Crystal; System; Functional; Strain energy per atom [meV per atom]; avg. in-plane σ_2D (tension > 0) [N/m]
HfZrS2Se2; sheet, +1.5% biaxial strain in its plane; DFT-PBE; 4.608; 1.200